Within GGA-PBEsol, Au substituting for Zn in rutile ZnF2 (space group P42/mnm) (1 in 8) (remark: doubtful: it includes the strain energy of another functional's geometry) is found to have a substitution energy of 5.5 eV.
The (001) facet of hafnium zirconium nitride HfZr2N3 (space group No. 139) (6.9 Å film) was studied in r²SCAN (remark: doubtful: it includes the strain energy of another functional's geometry), where its surface energy equals 1.6 J/m2.
A neutral As interstitial in TaSiAs (space group P4/nmm) (24-atom cell, from the pure elements) was studied in GGA-PBEsol, where its defect formation energy equals 6.6 eV.
Within MACE-MPA-0 (machine-learned potential), Al5AsP2Sb2 (space group No. 1) is found to have a bulk modulus of 73 GPa.
Within SevenNet-l3i5 (machine-learned potential), Cd4HgZnSe3Te3 (space group No. 8) is found to have a bulk modulus of 38 GPa.
A sheet of TaTe2 (space group P63/mmc) (2 layers) was studied in PBE+D3(BJ), where its mean distance to the nearest neighbour equals 2.788 Å, its height between the outermost atoms equals 10.33 Å and its mean spacing of the layers equals 6.631 Å.
Within GGA-PBEsol, the (010) surface of HfSnO4 (space group P21/m) (3.5 Å film) is found to have an ionization energy of 7.8 eV.
Within EAM (force field), TiMo (space group P21/m) is found to have a volume of 17 Å³/atom.
the α-quartz GeO2 (0001) surface (space group No. 154) (9.6 Å film) was studied in HSE06@PBE, where its ionization energy equals 9.6 eV.
Within GGA-PBE, the (110) surface of WMoSi4 (space group P4/mmm) (9.1 Å film) is found to have a density of states within about 0.2 eV of the Fermi level of 0.480 states/eV per atom.
Within MACE-MPA-0 (machine-learned potential), the indium aluminum gallium oxide In2AlGaO6 (space group No. 146) is found to have a volume of 11 Å³/atom.
The (001) facet of iron arsenide Fe2As (space group No. 129) (11.6 Å film) was studied in GGA-PBEsol, where its net moment equals 1.1 μB/atom.